{"compound": "yttrium scandium antimonide (YSc2Sb3)", "system": "(100)-cut slab, ≈8-Å-thick layer, film plane {110} in the underlying cubic frame", "method": "r2SCAN", "electronic DOS in a window of about ±0.2 eV centered on the Fermi energy [states/eV per atom]": 0.204}
{"compound": "intermetallic BaMgPdZn", "space_group": "R3m, #160", "system": "neutral Mg_Pd, 32-atom cell, μ_i = μ_i(pure element)", "method": "HSE06", "remark": "doubtful: it includes the strain energy of another functional's geometry", "ΔE_f [eV]": 2.0}